First-principles data

Task: estimate the PET-MAD-S 1.6+D3(BJ) (machine-learned potential) result for W4S5Se3 (Cm) (Cm order with 40% unlike pairs).
Answer: ΔE relative to the Cm ordered structure (35% unlike pairs) -1.777 meV/atom